Computed values

Q: What does HSE06 on r2SCAN geometries give for an In atom (bonded to 6 O; 3.76 Å from the defect) at interstitial H (charge +1; as a hydroxyl; nearest metals Zn at 2.2 Å, Zn at 2.4 Å, Zn at 2.4 Å, Zn at 2.5 Å and Zn at 3.2 Å) in non-crystalline In–Ga–Zn oxide with [In]:[Ga]:[Zn] = 2:1:3 (remark: such values missed their lab check, which had only other elements; a learned potential made the glass; includes a lasting rearrangement of the glass)?
A: The indium-115 quadrupolar coupling C_Q is -392 MHz.

Q: What does PBEsol on HSE06 geometries give for Cu at an interstitial site paired with a S atom occupying an O lattice site in α-quartz silica (charge 0, spin 1/2, about C1 symmetry, nucleus: Si with 3 O at 1.63 to 1.66 Å, 1 Cu at 2.26 Å and 1 S at 2.42 Å, 2.26 Å from the atom with the most spin) (remark: this charge is never the stable one; the isotropic part lacks core polarization)?
A: The Fermi-contact hyperfine coupling a for silicon-29 is -318 MHz and the axial component b of the ²⁹Si hyperfine tensor (A∥ = a + 2b) is -16.6 MHz.

Q: What does RPBE give for N diffusion along the coincidence interface of Ru(0001) with Ta-terminated WC-type TaN(0001) (matched at 16:13 surface cells, rotated by 13.9°, TaN strained by 2.2% and 2.2%) (remark: the same calculation in r2SCAN missed its lab check; an idealized interface)?
A: The N_i migration barrier, [2-1-10] direction is 2.19 eV and the N_i migration barrier, [01-10] direction is 2.19 eV.

Q: What does binary-encounter-Bethe (BEB) theory on G0W0 levels//ωB97X-D3(BJ) give for gaseous Nb(NtBu)H (name: (tert-butylimido)hydridoniobium) (remark: not checked against measurements)?
A: The rate coefficient for ionization by electron impact (Maxwell–Boltzmann distribution, k_BT_e = 2 eV) is 1.6e-15 m³/s, the rate coefficient for ionization by electron impact (Maxwell–Boltzmann distribution, k_BT_e = 3 eV) is 8.6e-15 m³/s, the rate coefficient for ionization by electron impact (Maxwell–Boltzmann distribution, k_BT_e = 5 eV) is 4.2e-14 m³/s and the rate coefficient for ionization by electron impact (Maxwell–Boltzmann distribution, k_BT_e = 10 eV) is 1.8e-13 m³/s.

Task: estimate the r2SCAN+rVV10 with HSE06 band edges result for an Er atom occupying a Sb lattice site in stibnite antimony trisulfide [Pnma, orthorhombic] (Wyckoff 4c, CN = 5 (S), d_avg = 2.70 Å) (remark: a lower state may be missing; the carriers may be the host's own; 4f levels left out).
Answer: (2+/0) thermodynamic transition level above the valence band edge 0.37 eV, (2+/0) thermodynamic transition level below the conduction band edge 1.45 eV, (0/2-) thermodynamic transition level above the valence band edge 1.44 eV and (0/2-) thermodynamic transition level below the conduction band edge 0.38 eV

Task: estimate the r2SCAN result for a Mg atom occupying an In lattice site in bixbyite indium oxide [Ia-3, cubic] (6-fold O-coordinated In site, mean distance 2.19 Å, total magnetic moment 2 μB for q = +1 and 1 μB for q = 0) (remark: the same atoms are lower as another defect; one charge would lose its carrier to a band; the host also self-traps holes; such energies were too low in their lab check).
Answer: vertical valence-band-to-defect transition energy, initial charge +1 0.24 eV

Q: What does PBEsol on HSE06 geometries give for a Li atom occupying an Al lattice site paired with a Li atom occupying an Al lattice site in aluminum nitride (charge -1, spin 1/2, about C1 symmetry, nucleus: N with 1 N at 1.40 Å, 1 Li at 1.95 Å and 2 Al at 1.95 Å, with the most spin) (remark: the ground state is unsure)?
A: The ¹⁴N isotropic hyperfine coupling constant is 10.8 MHz, the nitrogen-14 anisotropic hyperfine parameter (A∥ − a)/2 is 20.7 MHz, the CQ(¹⁴N) is -4.10 MHz and the net spin within the atom's Voronoi cell is 0.398 electrons.

Task: estimate the ωB97M-V/SMD//B3LYP-D4 result for the cleavage of the Si–O bond by aqueous HF₂⁻ in the Si(OSiH₃)F₂-OSiH₃ cluster model of SiO₂ (associative attack at 1 molar etchant, with 4 more water molecules included explicitly) (remark: this method missed its lab check; the change with temperature is unreliable; rough, as its top isn't a saddle).
Answer: Gibbs free energy barrier at 80 °C (largest rise from the reactants or any preceding minimum) 37.0 kJ/mol and log10 k (Eyring, per bond, k in s⁻¹, 80 °C, 1 M etchant) 7.4

Task: estimate the r2SCAN+rVV10 result for a C atom (bonded to 2 H, C and S) of intact adsorbed BuSH on bare anatase TiO2(101) (coverage 0.86 per nm²).
Answer: d_C-H 1.09 Å, length of the C–C bond 1.52 Å, d_C-S 1.83 Å and height h above the top non-H atom of the adsorbate-free slab 2.5 Å

Task: estimate the r2SCAN+rVV10 result for the band of the antisymmetric Ru-O stretch of O bonded to four Ru (the lower in wavenumber of 2 such; one mode per cell) at the reacting site after the step RuCp2 → Ru(C5H5)* + C5H5* on Ru(0001) + 1/4 ML O (hcp hollows, 2×2) (lateral cell size 1.0 nm²) (remark: the product may have lower forms).
Answer: average bond length for the stretching mode 2.051 Å and bond-projected interatomic force constant in Cartesian coordinates 7.6 eV/Å²

Q: What does r2SCAN+rVV10//rev-vdW-DF2 give for the reaction Co(Me-amd)2(g) + AlI3(g) → CoAl(s) + 2 CH3CN(g) + 2 HCN(g) + H2(g) + 3/2 I2(g) + 2 CH4(g) (Me-amd: N,N'-dimethylacetamidinate) (remark: this method missed its lab check, putting depositions too far uphill)?
A: The reaction free energy at 200 °C with each gas at 1 bar is 0.04 eV.

Task: estimate the LAK on r2SCAN geometries result for a Zn atom (neighbours O at 1.94, 1.98 and 2.05 Å; H at 1.66 Å; nearest metal Zn at 2.84 Å; 1.66 Å from the defect) at an O vacancy holding two H (charge 0; as two H on metals; the missing O was bonded to 2 Ga and 1 Zn; nearest metals Ga at 1.8 Å, Zn at 2.0 Å, Ga at 2.8 Å, Zn at 3.2 Å and Zn at 3.3 Å) in amorphous gallium zinc oxide with an atomic Ga:Zn ratio of 1:5 (remark: such values missed their lab check; a learned potential made the glass; includes a lasting rearrangement of the glass).
Answer: ⁶⁷Zn quadrupole coupling C_Q (eQV_zz/h) 15.3 MHz and quadrupole asymmetry parameter η 0.26

Q: What does r2SCAN give for the 12 O atoms (those within 4 Å of the defect) at an O vacancy (charge +2; the missing O was bonded to 2 In and 2 Zn; nearest metals In at 2.2 Å, Zn at 2.3 Å, Zn at 2.5 Å, In at 2.7 Å and Zn at 2.9 Å) in amorphous In-Zn oxide (In:Zn = 1:1) (remark: not checked against measurements; a learned potential made the glass; includes a lasting rearrangement of the glass; without the cell's charged background, about 0.2 eV higher per unit of positive charge)?
A: The mean initial-state chemical shift in O 1s binding energy with respect to the same sites in the defect-free host is 0.10 eV.

Q: What does B2GP-PLYP-D3(BJ)//ωB97X-D3(BJ) give for the gas-phase dissociation CrO2(OiPr)2 → CrO2(OiPr) + OiPr (remark: not checked against measurements; the double hybrid and the other functionals disagree; spin-contaminated)?
A: The bond dissociation energy (BDE) at 0 K is 5.99 eV.

Q: What does ωB97M-V/SMD//B3LYP-D4 give for Si-H cleavage, Si(GeH₃)₃-H cluster for SiGe, HF₂⁻ with NH₄⁺, aqueous (extra explicit H2O: 3, etchant: 1 mol/L, preassociated, mechanism: associative) (remark: this method missed its lab check; no saddle was found, so a constrained structure stands in for it)?
A: The relative electronic energy of TS1 (Si–F formation and H transfer, separated reactants set to zero) is 18.6 kJ/mol.

Task: estimate the LAK on r2SCAN geometries result for an O atom (bonded to 2 In and 2 Zn; 3.40 Å from the defect) at interstitial H (charge -1; as H on metal; nearest metals Zn at 1.6 Å, Zn at 2.4 Å, Zn at 2.4 Å, Zn at 2.7 Å and Zn at 3.2 Å) in amorphous indium zinc oxide with an atomic In:Zn ratio of 1:3 (remark: such values missed their lab check; a learned potential made the glass; usually not the lowest form at this charge; includes a lasting rearrangement of the glass).
Answer: C_Q(¹⁷O) 2.44 MHz

Q: What does HSE06+D3(BJ)//r2SCAN+rVV10 give for a lone In adatom on an octahedrally coordinated (1T) ZrS₂ monolayer (remark: the same calculation in r2SCAN+rVV10 missed its lab check on metal adatoms; D3's coefficients switch near this geometry; the program warned about an electronic state; may depend on the cell and k-mesh)?
A: The adatom adsorption energy E_ads (gas-phase atom as zero, negative if bound) is -2.492 eV.

Q: What does LDA on r2SCAN+rVV10 geometries give for an m-Hf₀.₅Zr₀.₅O₂ (001) slab in vacuum (P21/c, 6 cation layers) (Hf/Zr alternating planes, 2×1 cell, bare surfaces, 1 Ba_Hf and 1 V_O per 53 Å² cell, dopants in the central layers) (remark: not checked against measurements; its sign can depend on which middle layer the dopants took)?
A: The change in the vacuum-level step ΔE_vac due to doping (high-E_vac minus low-E_vac surface, labeled before doping) is -0.56 eV.

Task: estimate the PBE0-D3(BJ)//ωB97X-D3(BJ) result for the reactant complex of the gas-phase abstraction AlH(CH3)2 + Br → AlH(CH2)(CH3) + HBr (doublet) (remark: not checked against measurements).
Answer: relative enthalpy at 298 K (vs. separated reactants) -136.8 kJ/mol

Task: estimate the r2SCAN+rVV10//rev-vdW-DF2 result for SiH₂Cl_ad on the Si termination of tetragonal MoSi₂(112) already bearing I adatoms at an areal density of 5.6 nm⁻² (simulation cell of 1.24 nm² in the surface plane) (remark: the same calculation in rev-vdW-DF2 missed its lab check on clean surfaces; the surface itself rearranges; the layer rearranges into a higher form than its reference, and a lower one may exist; an adsorbed state may be short-lived; the search may have missed a lower arrangement of the layer).
Answer: formation energy w.r.t. SiH₄(g) + HCl(g) + H₂(g) -0.78 eV and coverage-induced change in adsorption energy from the clean surface (positive if weaker) 0.98 eV

Task: estimate the binary-encounter-Bethe (BEB) theory on G0W0 levels//ωB97X-D3(BJ) result for gaseous PS (name: phosphorus monosulfide) (remark: not checked against measurements).
Answer: electron impact energy at maximum σ_ion 57 eV

Q: What does r2SCAN+rVV10 give for a free-standing (001) film of 6 cation layers cut from polar orthorhombic (Pca21) Hf0.5Zr0.5O2 (polar axis c, Hf and Zr in alternate planes, with 2 × (O replaced by NH) on each face per 26 Å² cell, faces named by its polarization as cut) (remark: not checked against measurements; the film left that phase as it relaxed, and what it became depends on the search)?
A: The Δd_1,2/d_bulk (cation layers counted from the positive-polarization face) is -0.8 % and the Δd_5,6/d_bulk (cation layers counted from the positive-polarization face) is -0.9 %.

Q: What does r2SCAN give for He trapped at a vacancy of Ru in RuO2 [P42/mnm] (remark: not checked against measurements; run without spin, though r2SCAN would give the crystal moments)?
A: The common logarithm of the vacancy content per matrix atom that puts half of the He in He–vacancy complexes at 100 °C is -21.4, the common logarithm of the vacancy content per matrix atom that puts half of the He in He–vacancy complexes at 400 °C is -12.1 and the common logarithm of the vacancy content per matrix atom that puts half of the He in He–vacancy complexes at 800 °C is -7.7.

Q: What does r2SCAN+rVV10 give for vacancy-compensated Zn-doped ZrO₂ in the antipolar Pbca structure, 3.12% Zn on cation sites, 1.56% V_O on O sites (in-plane cell vectors of the polar phase's (001) plane scaled by -2% biaxial strain, own orientation of lowest energy, one special quasi-random Zr₃₁ZnO₆₃ cell) (remark: not checked against measurements)?
A: The min(apc, bpc, cpc) is 4.957 Å, the pseudocubic lattice parameter bpc, with apc ≤ bpc ≤ cpc is 5.158 Å and the max(apc, bpc, cpc) is 5.262 Å.

Q: What does r2SCAN ΔSCF on r2SCAN+rVV10 geometries give for a surface F atom (bonded to Si, and to Al of the adsorbate; level with the adsorbate-free surface's top heavy atom) beside intact adsorbed AlCl3 on β-Si3N4(0001) with 6.0 F and 6.0 NH per nm² (coverage 0.67 per nm²) (remark: its lab check passed, but had no case like this)?
A: The BE(F 1s) relative to E_vac of the surface prior to adsorption (single-line experimental calibration) is 693.50 eV.

Task: estimate the r2SCAN on r2SCAN+rVV10 geometries result for substitutionally doped 2H-MoS₂ (P63/mmc, O on S, site fraction 6.25%, N_O = 2.3×10²¹ cm⁻³) (bulk layered compound, periodic impurities in the neutral charge state, lattice vectors from r2SCAN+rVV10 before doping, SOC off) (remark: not checked against measurements).
Answer: ratio of free-carrier concentration in the host bands to dopant concentration 0.00

Q: What does LC-ωPBE-D3(BJ)/SMD//B3LYP-D4 give for Hf–N bond scission in Hf(OH)₃-NH₂ (oxidized Hf nitride surface cluster) by aqueous H₂O₂ with retention of the O–O bond (3 additional explicit water molecules, 1 M etchant, pathway in which the metal first binds the incoming group) (remark: this method missed its lab check; includes the metal's uptake of water; the metal may hold too few waters)?
A: The G_rel of intermediate 3 (bond intact, new non-H2O ligand on metal, zero at separated reactants, 25 °C) is -127.3 kJ/mol, the G_rel of the 4th TS (Hf–N bond-breaking step, 25 °C, separated reactants as reference) is -73.8 kJ/mol and the Gibbs energy ΔG of the post-reactive complex relative to the reactants at infinite separation (25 °C) is -110.4 kJ/mol.

Q: What does PBEsol on r2SCAN geometries give for Cr diffusing by the vacancy mechanism in zirconium disilicide [Cmcm, orthorhombic] (on Zr's site, paired with a Zr vacancy, axes c < a < b)?
A: The magnetic moment of Cr at the transition state is 1.13 μ_B.

Q: What does r2SCAN+rVV10//rev-vdW-DF2 give for the decomposition of surface-bound N₂O to surface-bound NO and N on Mo(110) with 2.7 coadsorbed CH₂CHCH₂ per nm² (simulation cell of 1.12 nm² in the surface plane) (remark: the same calculation in rev-vdW-DF2 missed its lab check on clean surfaces' barriers)?
A: The activation barrier for the back reaction starting from separately adsorbed products is 2.54 eV and the energy of the activated complex relative to the reactant in the gas phase is -2.84 eV.

Q: What does LC-ωPBE-D3(BJ)/SMD//B3LYP-D4 with no outer waters give for the stepwise complex formation reaction [Pd(H₂O)₄]²⁺ + Br⁻ ⇌ [PdBr(H₂O)₃]⁺ + H₂O in aqueous medium (remark: the same calculation in ωB97M-V/SMD missed its lab check; the method's mean absolute error on like measurements is 10.4 log units)?
A: The log10 of the complex formation constant at 25 °C is 16.0.

Task: estimate the PBEsol result for the band of the Si-Cl stretch of Cl bonded to Si (mixed with the skeletal bend at Si bonded to three Cl and two O; one mode per cell) at the reacting site after the step O-H* + SiCl4 → O-SiCl3* + HCl on hydroxylated monoclinic HfO₂(-111) slab carrying 2.3 bridging and 2.3 terminal OH groups per square nanometer (lateral cell size 1.3 nm²) (remark: not checked against measurements; the product may have lower forms; rough, from few k-points).
Answer: infrared band strength per cell, summed over the two in-plane axes 37 km/mol

Q: What does G0W0@ωB97X-D3(BJ)//ωB97X-D3(BJ) give for gaseous ZrF4(C2H4) (name: (ethylene)tetrafluorozirconium) (remark: not checked against measurements)?
A: The ionization energy of occupied level 1, counted from the highest, degenerate levels grouped is 11.8 eV, the ionization energy of occupied level 2, counted from the highest, degenerate levels grouped is 14.1 eV, the ionization energy of occupied level 3, counted from the highest, degenerate levels grouped is 14.8 eV, the ionization energy of occupied level 4, counted from the highest, degenerate levels grouped is 15.6 eV, the ionization energy of occupied level 5, counted from the highest, degenerate levels grouped is 15.7 eV and the ionization energy of occupied level 6, counted from the highest, degenerate levels grouped is 16.0 eV.